First-principles data

Within r²SCAN+D3(BJ), Ti2AsPSe8 [C2/m] (-1.2% biaxial strain in the (001) plane) is found to have a longest distance from Se to its first shell of neighbours of 2.617 Å and a strain normal to the (001) plane of 0.490 %.
orthorhombic germanium selenide (-1.5% biaxial strain in the (001) plane) was studied in r²SCAN+rVV10, where its longest distance from Se to its first shell of neighbours equals 2.559 Å and its strain normal to the (001) plane equals 1.886 %.
Within r2SCAN, ordered Sb$_{3}$Te$_{0.5}$Se$_{1.5}$ [No. 6] (+1.2% biaxial strain in the (100) plane) is found to have a longest distance from Se to its first shell of neighbours of 3.813 Å and a strain normal to the (100) plane of -0.632 %.
Within HSE06, Mg5TeSe4 [Immm] (-1% biaxial strain in the (100) plane) is found to have a longest distance from Se to its first shell of neighbours of 2.796 Å and a strain normal to the (100) plane of 0.574 %.
Within HSE06, potassium pentaselenide [No. 12] (at 4 GPa) is found to have a longest distance from Se to its first shell of neighbours of 2.623 Å and a change in volume of -14.03 %.
CuSiS2Se [C2/m] (+2.4% biaxial strain in the (001) plane) was studied in r²SCAN+rVV10, where its longest distance from Se to its first shell of neighbours equals 2.437 Å.
Hf$_{2}$PtS$_{2}$Se$_{4}$ [No. 8] (+2% uniaxial strain along [001]) was studied in r²SCAN+D3(BJ), where its longest distance from Se to its first shell of neighbours equals 2.708 Å and its mean transverse strain equals -0.526 %.
Cu4Hg2SnGeSe8 [Amm2] was studied in r2SCAN, where its longest distance from Se to its first shell of neighbours equals 2.708 Å.
SeO$_{2}$Cl$_{2}$ [No. 43] (at 2 GPa) was studied in r²SCAN+D3(BJ), where its longest distance from Se to its first shell of neighbours equals 1.604 Å and its change in volume equals -11.52 %.
TiSe [Pnma] (-0.8% uniaxial strain along [001]) was studied in r2SCAN, where its longest distance from Se to its first shell of neighbours equals 2.771 Å and its mean transverse strain equals 0.210 %.
orthorhombic Bi2Se3 [Pnma] (+0.75% uniaxial strain along [010]) was studied in r2SCAN, where its longest distance from Se to its first shell of neighbours equals 3.217 Å and its mean transverse strain equals -0.215 %.
Within r2SCAN, BiTeSe$_{3}$ [No. 11] (at 0.5 GPa) is found to have a longest distance from Se to its first shell of neighbours of 3.347 Å and a change in volume of -2.102 %.
Within HSE06+D3, C$_{8}$H$_{6}$Se$_{2}$ [No. 14] (at 3 GPa) is found to have a longest distance from Se to its first shell of neighbours of 1.865 Å and a change in volume of -16.90 %.
Within PBEsol, ordered Sn$_{0.25}$Ge$_{0.75}$S$_{0.5}$Te$_{0.25}$Se$_{0.25}$ [No. 8] (at 0.5 GPa) is found to have a longest distance from Se to its first shell of neighbours of 2.997 Å and a change in volume of -1.065 %.
Within r²SCAN+rVV10, Ge3Se2S [Amm2] (+1.6% biaxial strain in the (001) plane) is found to have a longest distance from Se to its first shell of neighbours of 2.767 Å and a strain normal to the (001) plane of -1.076 %.
Se$_{2}$S [No. 4] (at 2 GPa) was studied in r²SCAN+D3(BJ), where its longest distance from Se to its first shell of neighbours equals 2.387 Å and its change in volume equals -10.45 %.
Pb$_{7}$SnS$_{6}$Se$_{2}$ [No. 12] (-0.5% biaxial strain in the (100) plane) was studied in HSE06, where its longest distance from Se to its first shell of neighbours equals 3.067 Å and its strain normal to the (100) plane equals 0.494 %.
BiSe2 [C2/m] (+1.5% biaxial strain in the (001) plane) was studied in r²SCAN+D3(BJ), where its longest distance from Se to its first shell of neighbours equals 2.975 Å and its strain normal to the (001) plane equals -1.076 %.
selenium [No. 67] (at 4.5 GPa) was studied in r²SCAN+D3(BJ) (remark: doubtful: the cell's symmetry or starting geometry may have kept it from a lower structure), where its longest distance from Se to its first shell of neighbours equals 2.221 Å and its change in volume equals -25.08 %.
Within HSE06, orthorhombic Cd4Hg2SeSTe4 [No. 21] (-0.5% (001) biaxial strain) is found to have a longest distance from Se to its first shell of neighbours of 2.704 Å and a strain normal to the (001) plane of 0.656 %.
Within r²SCAN+rVV10, ordered Sn$_{0.5}$Ge$_{0.5}$Se [No. 6] (-0.75% uniaxial strain along [010]) is found to have a longest distance from Se to its first shell of neighbours of 2.789 Å and a mean transverse strain of 0.381 %.
C2HgN2Se2 [P21/c] (-1% uniaxial strain along [010]) was studied in HSE06+D3, where its longest distance from Se to its first shell of neighbours equals 1.821 Å and its mean transverse strain equals 0.281 %.
Within r²SCAN+D3(BJ), AgSe$_{2}$O$_{5}$ [No. 15] (-1.5% biaxial strain in the (001) plane) is found to have a longest distance from Se to its first shell of neighbours of 1.833 Å and a strain normal to the (001) plane of 1.245 %.
monoclinic Mo2ReS4Se2 [Cm, no. 8] (-1.5% (001) biaxial strain) was studied in r²SCAN+D3(BJ), where its longest distance from Se to its first shell of neighbours equals 2.538 Å and its strain normal to the (001) plane equals 0.618 %.